Simulation summary

Formula & Space group & Functional & Formation energy [eV per atom] \\
\hline
Sr2MgIr4Sn3 & P-4m2 & DFT (PBEsol) & -0.44 \\